Computed values

| crystal | symmetry | system | method | remark | E_vac − E_VBM [eV] |
|---|---|---|---|---|---|
| PtTe | P42/mmc | (101) surface, 13.6 Å film | HISS | - | 5.44 |
| Rb2ZnAsH | P21/m, No. 11 | (010) slab, film thickness 8.4 Å | HSE06 | - | 2.68 |
| RbLiRuF6 | P312, No. 149 | (11-20) slab, film thickness 10.6 Å | HSE06 | - | 7.37 |
| InAlAs2 | P3m1 | (11-20) surface, 16.6 Å film | HLE16 | - | 6.19 |
| Mg2AgInSe4 | Cm | (010) surface, 8.5 Å film | HISS | - | 6.53 |
| Ag2CdSiS4 | I-42m, No. 121 | (100) slab, film thickness 11.0 Å | LDA | - | 6.22 |
| Mg2Sc2MnS6 | C2/m, No. 12 | (110) slab, film thickness 15.7 Å | HSE06 | - | 5.98 |
| Bi2Sb3GaTe9 | Cm | sheet, 2 layers | rVV10 | doubtful | 5.16 |
| MgPbSnSe3 | P3m1, No. 156 | (11-20) slab, film thickness 8.3 Å | mTASK | - | 4.83 |
| Ba2UCuO6 | I4/m | (100) surface, 5.7 Å film | HSE06 | - | 5.47 |
| Pt3PdSe8 | R-3m | sheet, 1 layer | HSE06+D3(BJ) | - | 6.01 |
| CsKAgSb | Ama2, No. 40 | (110) slab, film thickness 12.8 Å | HSE06 | - | 2.76 |
| VOF | P41212, No. 92 | (100) slab, film thickness 9.2 Å | HISS | - | 7.80 |
| BeCdHgS3 | P3m1, No. 156 | (11-20) slab, film thickness 5.8 Å | r2SCAN | - | 6.14 |
| MgC2 | P42/mnm, No. 136 | (100) slab, film thickness 15.7 Å | HISS | - | 7.61 |
| laurite (RuS2) | - | (110) slab, film thickness 7.9 Å | HSE06@PBE | - | 5.26 |
| Pb3S2Se | P21/m, No. 11 | (010) slab, film thickness 4.2 Å | TASK | - | 4.88 |
| ordered PbS0.25Se0.75 | C2/m, No. 12 | (010) slab, film thickness 8.6 Å | LDA | - | 4.84 |
| antiperovskite Sr3GeO | Pnma, No. 62 | (001) slab, film thickness 7.1 Å | PBEsol+D3 | - | 0.70 |
| MgCd2STe2 | Cm | (010) surface, 11.0 Å film | PBEsol+D3(BJ) | - | 5.54 |
| Pb2GeBr6 | P-31m | sheet, 1 layer | LDA | - | 6.91 |
| Ti2GeO6 | P42/mnm, No. 136 | (001) slab, film thickness 8.8 Å | PBEsol | - | 6.47 |
| double perovskite Sr2CuOsO6 | - | (100) slab, film thickness 5.3 Å | HISS | doubtful: this k-mesh is coarse for a metal | 5.82 |
| Ba3NF3 | P21/m | (010) surface, 6.0 Å film | HSE06 | - | 3.60 |